First-principles data

crystal & functional & remark & result \\
\hline
one adsorbed B atom on the bare (100) surface of TaC & r2SCAN+rVV10 & - & shortest interatomic distance to C at the top of the lowest hopping barrier 1.60 Å; height above the topmost atom of the clean surface at the saddle point of the lowest-barrier hop 1.17 Å; QTAIM (Bader) charge at the saddle point of the lowest-barrier hop 0.16 e; adatom local spin magnetic moment, magnitude, by Hirshfeld analysis at the saddle of the minimum-barrier hop 0.00 μB \\
isolated Mo atom on a graphene sheet under 1.5% in-plane biaxial tensile strain & r2SCAN+rVV10 & functionals disagree on its spin & d_min(adatom–C) at the lowest-energy adsorption site 2.45 Å; vertical distance above the outermost atom of the clean surface, at the minimum-energy site 2.50 Å; Bader charge at the lowest-energy site 0.31 e; abs(m_s) of the adatom from Hirshfeld partitioning, lowest-energy adsorption site 5.27 μB \\